Calculated properties

Formula	System	Method	Remark	Result
gas-phase reaction TiCp2(OMe)2 → TiCp2(OMe) + OMe	-	PBE0-D3(BJ)	-	Ti-O bond length to the leaving ligand in the reactant 1.861 Å; sum of Wiberg-Mayer bond orders to the leaving ligand 0.88; relaxed force constant (1/compliance constant) of the scissile bond 241 N/m; total Bader charge of the departing ligand in the reactant complex -0.60 e; electronic dissociation energy to frozen fragments 345 kJ mol⁻¹
the gas-phase reaction TiBr(OMe)3 → TiBr(OMe)2 + OMe	-	PBE0-D3(BJ)	-	Ti-O bond length to the leaving ligand in the reactant 1.767 Å; sum of Wiberg-Mayer bond orders to the leaving ligand 1.05; relaxed force constant (1/compliance constant) of the scissile bond 384 N/m; total Bader charge of the departing ligand in the reactant complex -0.54 e; electronic dissociation energy to frozen fragments 440 kJ mol⁻¹
the gas-phase reaction TiMe(OMe)3 → TiMe(OMe)2 + OMe	-	PBE0-D3(BJ)	-	Ti-O bond length to the leaving ligand in the reactant 1.779 Å; sum of Wiberg-Mayer bond orders to the leaving ligand 1.00; relaxed force constant (1/compliance constant) of the scissile bond 372 N/m; total Bader charge of the departing ligand in the reactant complex -0.58 e; electronic dissociation energy to frozen fragments 463 kJ mol⁻¹
gas-phase reaction TiCp(OtBu)3 → TiCp(OtBu)2 + OtBu	-	PBE0-D3(BJ)	-	Ti-O bond length to the leaving ligand in the reactant 1.813 Å; sum of Wiberg-Mayer bond orders to the leaving ligand 0.94; relaxed force constant (1/compliance constant) of the scissile bond 287 N/m; total Bader charge of the departing ligand in the reactant complex -0.59 e; electronic dissociation energy to frozen fragments 406 kJ mol⁻¹
gas-phase reaction Ti(NMe2)4(OH2) → Ti(NMe2)4 + H2O	-	PBE0-D3(BJ)	a ligand is only loosely held	Ti-O bond length to the leaving ligand in the reactant 3.674 Å; sum of Wiberg-Mayer bond orders to the leaving ligand 0.00; total Bader charge of the departing ligand in the reactant complex -0.04 e; electronic dissociation energy to frozen fragments 34 kJ mol⁻¹
gas-phase reaction TiCl4(thf) → TiCl4 + THF	thf: tetrahydrofuran	PBE0-D3(BJ)	-	Ti-O bond length to the leaving ligand in the reactant 2.215 Å; sum of Wiberg-Mayer bond orders to the leaving ligand 0.26; relaxed force constant (1/compliance constant) of the scissile bond 59 N/m; total Bader charge of the departing ligand in the reactant complex 0.06 e; electronic dissociation energy to frozen fragments 108 kJ mol⁻¹